{"formula": "CH₂C(O)CHCC/Rh(100)", "xc": "r²SCAN+rVV10//rev-vdW-DF2", "remark": "the same calculation in rev-vdW-DF2 missed its lab check", "formation energy w.r.t. CH₄(g) + H₂O(g) + H₂(g) [eV]": 5.25}
{"formula": "HCOO on I-precovered Mo(321) (5.4 I/nm²)", "case": "cell cross-section 1.11 nm^2", "xc": "RPBE//rev-vdW-DF2", "remark": "the same calculation in rev-vdW-DF2 missed its lab check on clean surfaces; the layer rearranges into a higher form than its reference, and a lower one may exist", "formation energy w.r.t. H₂O(g) + CH₄(g) + H₂(g) [eV]": 1.96, "change in adsorption energy relative to the clean surface (positive = weaker binding) [eV]": 1.68}
{"formula": "nitrogen adatom on CH₂CHCHCH₂-precovered ruthenium (0001) (2.0 × 10¹⁴ CH₂CHCHCH₂ per cm²)", "case": "cell cross-section 1.02 nm^2", "xc": "rev-vdW-DF2", "remark": "this method missed its lab check on clean surfaces", "ΔE_form (ref. NH₃(g) and H₂(g)) [eV]": -0.35, "change in adsorption energy relative to the clean surface (positive = weaker binding) [eV]": 0.02}
{"formula": "CH₂OH on Cp-precovered Ir(211) (1.6 Cp/nm²)", "case": "cell cross-section 1.82 nm^2", "xc": "optB88-vdW//rev-vdW-DF2", "remark": "the same calculation in rev-vdW-DF2 missed its lab check on clean surfaces", "formation energy w.r.t. CH₄(g) + H₂O(g) + H₂(g) [eV]": 0.39}